Computed values

According to LAK with a full core hole on r²SCAN geometries, an O atom (neighbours Zn at 1.86 Å (which has 3 O), Zn at 1.89 Å (4 O), In at 2.05 Å (5 O)) in low-density amorphous InGaZnO4 (5.24 g/cm³) (quenched, defect-free, sample ID 8, 1 eV broadening applied, energy calibrant: measured ZnO peak) (remark: such values missed their lab check; a learned potential made the glass) has a rising-edge energy at 0.25 Mb in the O K-edge absorption spectrum of 531.52 eV, an O K-edge absorption centroid position in the 528–548 eV window of 538.28 eV, an O K-edge XAS peak position (1st of 4 peaks) of 532.8 eV, a hν at the 2nd of 4 O K-edge absorption maxima of 537.0 eV, an energy of the 3rd of 4 absorption maxima at the oxygen K edge of 539.9 eV and a 4th peak energy in O K-XANES (of 4 peaks) of 545.1 eV.
At the LAK on r²SCAN+rVV10 geometries level, Ti-substituted 2H-WS2 (P63/mmc, 4.17% of W replaced, N_Ti = 7.7×10²⁰ cm⁻³) (bulk layered material, ordered neutral dopants, lattice constants fixed at pristine r2SCAN+rVV10 values, SOC neglected) (remark: not checked against measurements; its carriers just fill a band of the ordered array, and might be free in a random alloy) shows a doping-induced shift of the lowest sublevel of the split valence band edge of -0.743 eV, a weight of the lowest split VBM level in the spectral function of 10 %, an energy shift upon doping of the second-lowest component of the split valence band maximum of 0.171 eV and a spectral weight in the next-to-lowest level arising from valence band edge splitting of 89 %.
According to HSE06-D3(BJ)//r²SCAN+rVV10, the reaction O-Zr(C5H5)(NMe2)2* + H2O2 → O-Zr(C5H5)(NMe2)(OOH)* + HNMe2 (co-reactant's ligand exchange; following O-H* + ZrCp(NMe2)3 → O-Zr(C5H5)(NMe2)2* + HNMe2; the grafted Zr is bonded to one O of the surface) on OH-terminated α-cristobalite SiO2(101) with 4.9 OH nm⁻² as single silanols (computational cell spanning 1.63 nm^2) (remark: r2SCAN+rVV10 missed its lab check on barriers; a barrierless path may exist; a lower path may exist) has a reaction barrier with respect to the adsorbed initial state of 0.00 eV, a transition-state energy relative to the separated reactants of -0.26 eV, a reverse activation barrier Ea,r with respect to the adsorbed products of 0.92 eV and an overall barrier for reaction and desorption, taken as the largest uphill energy difference from any earlier to any later state of 0.50 eV.
At the r2SCAN meta-GGA level, a Zn atom (bonded to 4 O; 3.71 Å from the defect) at an O vacancy with one H 3.4 Å away (charge -1; as H on metal; the missing O was bonded to 1 Ga and 2 Zn; the metals nearest to the vacant site are Zn at 1.6 Å, Zn at 1.7 Å, Zn at 2.1 Å, Zn at 2.2 Å and Zn at 3.3 Å) in amorphous 1:1:4 indium-gallium-zinc oxide (remark: not checked against measurements; a learned potential made the glass; it may ionize in a larger cell; metals trap two of the electrons, and in HSE06 such forms are almost never as stable as charge +1; includes a lasting rearrangement of the glass; without the cell's charged background, about 0.2 eV higher per unit of positive charge; with the core hole its sign may differ) shows a ΔEB(Zn 1s, initial state) with respect to the pristine-film Zn average of -0.47 eV and a ΔEB(Zn 1s, initial state) with respect to the same site in the defect-free cell of -0.06 eV.
At the r2SCAN meta-GGA level, zinc blende Zn0.67Mg0.33O with Al on 12.5% of the cation sites and compensating vacancies on 6.25% of the cation sites (stress-free, one quasi-random Zn23Mg16Al6O48 cell) (remark: not checked against measurements) shows a ΔE relative to wurtzite of 46.9 meV per formula unit.
At the harmonic transition-state theory on RPBE//rev-vdW-DF2 level, the loss of one H atom from adsorbed (CH3)3CNH2 to the Rh(111) surface, leaving CH3C(CH2)(CH3)NH2* and H*, at a PF3 precoverage of 3.0 per nm² (periodic surface cell of 1.01 square nanometres) (remark: may be too fast, as any rise to the separated fragments isn't counted) shows a log10 of the forward rate constant in s⁻¹ at 200 °C of -0.2, a log10 of the forward rate constant in s⁻¹ at 300 °C of 2.0 and a log10 of the forward rate constant in s⁻¹ at 400 °C of 3.5.
At the optB88-vdW//rev-vdW-DF2 level, surface decomposition of SiFI* to SiI* + F* on the Si termination of Mo5Si3(110) (remark: not checked against measurements) shows a reaction energy at infinite separation of the adsorbed species of 0.35 eV.
According to r2SCAN meta-GGA, an O atom (bonded to 2 Ga and 1 Zn; 3.68 Å from the defect) at interstitial H (charge +1; as a hydroxyl; nearest metals Ga at 2.4 Å, Ga at 2.4 Å, Ga at 2.4 Å, Ga at 2.5 Å and Ga at 2.9 Å) in amorphous Ga-Zn-O with Ga:Zn = 5:1 (remark: such values missed their lab check; a learned potential made the glass) has a ¹⁷O quadrupolar coupling constant C_Q of 5.58 MHz and a ηQ of 0.60.
According to transition-state theory on HSE06-D3(BJ)//r²SCAN+rVV10 with a CCSD(T) cluster correction, the etch step H2O2(g) → H2O (near the surface, with no covalent bond to it) + O (on the site's own Si and its neighbour Si), with the surface's Si-Si (the named bond) parted (the first reaction of H2O2 near the Si-Si chain bond of (*Si)(*SiH)Si(OH)2; once the site has reacted with 1 H2O) on hydrogen-terminated silicon (110) with one Si-H bond per top-layer atom (lateral cell size: 1.25 nm²) (remark: r2SCAN+rVV10 missed its lab check on barriers; another bond may react more easily) has a log10 of the reaction rate per free site in s⁻¹ from the gas phase at 1 Torr and 25 °C of -8.0, a log10 of the reaction rate per free site in s⁻¹ from the gas phase at 1 Torr and 250 °C of -3.9, a log10 of the reaction rate per free site in s⁻¹ from the gas phase at 1 Torr and 600 °C of -1.5, a log₁₀[k(25 °C)/s⁻¹] for reaction from the adsorbed complex of -4.7, a log₁₀[k(250 °C)/s⁻¹] for reaction from the adsorbed complex of 2.7 and a log₁₀[k(600 °C)/s⁻¹] for reaction from the adsorbed complex of 6.7.
According to DD-PBE0 on HSE06 geometries, a substitutional ruthenium dopant in cubic diamond (carbon) (charge -1, spin 1/2, about C3v symmetry, nucleus: C with 4 C at 1.54 to 1.56 Å, 3.1 Å from the atom with the most spin, mean of 3 alike) has a ¹³C isotropic hyperfine parameter a_iso of 9.30 MHz, a dipolar ¹³C hyperfine coupling constant T (A∥ = a_iso + 2T) of 0.53 MHz and a N↑ − N↓ in the atom's Voronoi cell of 0.004 electrons.
According to r2SCAN meta-GGA, an O atom (bonded to 2 In and 1 Ga at 1.89 to 2.19 Å) in amorphous In-Ga oxide (In:Ga = 1:2) (defect-free, quenched sample 5) (remark: such values missed their lab check; a learned potential made the glass) has a ¹⁷O quadrupolar coupling constant C_Q of 3.81 MHz and a ηQ of 0.87.
At the r2SCAN meta-GGA level, yttrium- and hydrogen-doped Hf0.5Zr0.5O2 in the nonpolar Pbcn o-phase (3.12% of cation sites and 1.56% of anion sites, respectively) (zero stress, one Zr16Hf15YO63H special quasirandom structure (SQS)) (remark: not checked against measurements) shows a calculated bandgap energy (counting any defect levels) of 4.94 eV.
At the harmonic transition-state theory on optB88-vdW//rev-vdW-DF2 level, adsorbed Co(CH2CHCH2)(CO)3 splitting into adsorbed Co(CO)3 and adsorbed CH2CHCH2 on the Si-terminated (111) facet of CoSi2, precovered with 5.4 CH3 nm⁻² (periodic surface cell of 1.49 square nanometres) (remark: the same calculation in rev-vdW-DF2 missed its lab check on clean surfaces' barriers; the surface itself rearranges; the barrier may be far too high, as the path may not begin at the reactant's lowest pose; a lower path may have been missed; may be too fast, as any rise to the separated fragments isn't counted) shows a log10 of the forward rate constant in s⁻¹ at 200 °C of -4.5, a log10 of the forward rate constant in s⁻¹ at 300 °C of -0.8 and a log10 of the forward rate constant in s⁻¹ at 400 °C of 1.7.
According to HSE06-D3(BJ) on r²SCAN+rVV10 geometries, a parallel bilayer of GaS in AbbA AbbA stacking (at -2% biaxial strain, sites lettered from the bottom, anions in capitals) (remark: not checked against measurements; sensitive to the layer spacing, which this method didn't relax) has a total energy relative to the AbbA BccB-stacked bilayer of 85.29 meV per unit cell.
At the HSE06 on r²SCAN geometries level, an O atom (bonded to 1 In and 2 Ga at 1.85 to 2.48 Å) in amorphous In-Ga-O with In:Ga = 1:5 (non-defective cell, melt-quench realization 6) (remark: such values missed their lab check; a learned potential made the glass) shows a ¹⁷O quadrupolar coupling constant C_Q of 4.68 MHz.
At the RPBE level, Ti diffusion along the Σ7 (0001) twist grain boundary in hcp Ru (remark: the same calculation in r2SCAN missed its lab check) shows a [3-1-20] diffusion activation energy, migration plus any defect formation of 3.15 eV, a [-15-40] diffusion activation energy, migration plus any defect formation of 3.15 eV, a minimum activation energy over directions, referenced to bulk diffusion of -1.58 eV and a ΔQ + E_seg for the direction of lowest activation energy, with ΔQ = Qgb − Q_bulk of -1.92 eV.